{"compound": "a-GaZnO (Ga:Zn = 1:1)", "system": "Zn atom (neighbours O at 1.93, 1.99 and 2.06 Å; nearest metal Ga at 2.86 Å; 2.28 Å from the defect) with the most spin in its sphere at an O vacancy holding one H (charge 0; as H on metal; the missing O was bonded to 2 Ga and 1 Zn; nearest metals Ga at 1.7 Å, Ga at 1.9 Å, Zn at 2.3 Å, Zn at 3.0 Å and Zn at 3.3 Å)", "method": "DFT-r2SCAN", "remark": "a learned potential made the glass; it may ionize in a larger cell; this form is never the stable one in HSE06", "s-orbital spin population in the atom's PAW sphere [electrons]": 0.076, "l = 1 projected spin population in the atom's PAW augmentation sphere [electrons]": 0.052, "on-site d spin population (PAW sphere) [electrons]": 0.005}
{"compound": "a-InGaZnO4 (low density, 5.24 g/cc)", "system": "In atom (neighbours O at 2.12, 2.12, 2.15, 2.16 and 2.23 Å; nearest metal Zn at 3.19 Å; 3.91 Å from the defect) at an O vacancy with one H 3.8 Å away (charge 0; as H on metal; the missing O was bonded to 1 In and 2 Zn; the metals nearest to the vacant site are Zn at 1.8 Å, In at 1.9 Å, Zn at 2.1 Å, Zn at 2.5 Å and Zn at 3.2 Å)", "method": "LAK on r2SCAN geometries", "remark": "a learned potential made the glass; this form is never the stable one in HSE06", "s-orbital spin population in the atom's PAW sphere [electrons]": 0.002, "l = 1 projected spin population in the atom's PAW augmentation sphere [electrons]": 0.001, "on-site d spin population (PAW sphere) [electrons]": 0.000}
{"compound": "amorphous In-Ga-Zn-O (In:Ga:Zn = 4:2:3)", "system": "Zn atom (neighbours O at 1.88, 1.93 and 2.01 Å; nearest metal In at 2.66 Å; 1.86 Å from the defect) at an O vacancy holding one H (charge 0; as H on metal; the missing O was bonded to 2 In and 1 Zn; nearest metals Zn at 1.9 Å, In at 1.9 Å, In at 2.9 Å, In at 2.9 Å and Ga at 3.2 Å)", "method": "HSE06 on r2SCAN geometries", "remark": "a learned potential made the glass; this form is never the stable one in HSE06", "s-orbital spin population in the atom's PAW sphere [electrons]": 0.044, "l = 1 projected spin population in the atom's PAW augmentation sphere [electrons]": 0.061, "on-site d spin population (PAW sphere) [electrons]": 0.014}
{"compound": "amorphous Ga-Zn oxide (Ga:Zn = 1:2)", "system": "Ga atom (neighbours O at 1.82, 1.84 and 1.88 Å; nearest metal Zn at 3.02 Å; 1.88 Å from the defect) with the most spin in its sphere at an O vacancy holding one H (charge 0; as H on metal; the missing O was bonded to 1 Ga and 2 Zn; nearest metals Zn at 1.7 Å, Ga at 1.9 Å, Zn at 2.3 Å, Zn at 3.2 Å and Zn at 3.4 Å)", "method": "DFT-r2SCAN", "remark": "a learned potential made the glass; it may ionize in a larger cell; this form is never the stable one in HSE06", "s-orbital spin population in the atom's PAW sphere [electrons]": 0.104, "l = 1 projected spin population in the atom's PAW augmentation sphere [electrons]": 0.110, "on-site d spin population (PAW sphere) [electrons]": 0.005}